Calculated properties

the gas-phase reaction Sn(OiPr)2 → Sn(OH)(OiPr) + propene by transition-state theory on CCSD(T)//PBE0-D3(BJ) (remark: not checked against measurements) → log10 k∞ (s⁻¹) at 200 °C -14.8, log10 k∞ (s⁻¹) at 300 °C -9.7, log10 k∞ (s⁻¹) at 400 °C -6.1